Crystal; Symmetry; Method; Result
Na₂ZnSi₂O₆; Fdd2; r2SCAN meta-GGA; "powder SHG coefficient 0.13 pm/V; largest second-harmonic generation d coefficient for all-parallel polarisations 0.19 pm/V; Miller's ratio 0.037 pm/V"
Al₄CON₂; I-42m; r2SCAN meta-GGA; "powder SHG coefficient 0.40 pm/V; largest second-harmonic generation d coefficient for all-parallel polarisations 0.55 pm/V; Miller's ratio 0.008 pm/V"
La3CdAlS7; P63; r2SCAN meta-GGA; "powder SHG coefficient 0.77 pm/V; largest second-harmonic generation d coefficient for all-parallel polarisations 0.92 pm/V"
ordered Ga₀.₂₅Al₀.₇₅N; Pm; r2SCAN meta-GGA; "powder SHG coefficient 1.04 pm/V; largest second-harmonic generation d coefficient for all-parallel polarisations 1.64 pm/V; Miller's ratio 0.024 pm/V"
bromellite (BeO); -; r2SCAN meta-GGA; "powder SHG coefficient 0.19 pm/V; largest second-harmonic generation d coefficient for all-parallel polarisations 0.24 pm/V; Miller's ratio 0.025 pm/V"
InAlS3; Cmc21; r2SCAN meta-GGA; "powder SHG coefficient 4.57 pm/V; largest second-harmonic generation d coefficient for all-parallel polarisations 6.20 pm/V"
Al₄CO₄; Cmc2₁; r2SCAN meta-GGA; "powder SHG coefficient 0.79 pm/V; largest second-harmonic generation d coefficient for all-parallel polarisations 1.31 pm/V; Miller's ratio 0.078 pm/V"
Cu2Al2TeSe3; C2; r2SCAN meta-GGA; "powder SHG coefficient 9.19 pm/V; largest second-harmonic generation d coefficient for all-parallel polarisations 16.1 pm/V"
chalcopyrite CuAlSe₂; I-42d; r2SCAN meta-GGA; "powder SHG coefficient 1.62 pm/V; largest second-harmonic generation d coefficient for all-parallel polarisations 2.21 pm/V; Miller's ratio 0.008 pm/V"